Computed values

SevenNet-l3i5 (machine-learned potential) run on SnGeIn4Te8 (space group P2/m) (remark: doubtful: it includes the strain energy of another functional's geometry) finished: mixing energy relative to GeIn2Te4 and SnIn2Te4 in the R-3m structure = 0.744 meV/atom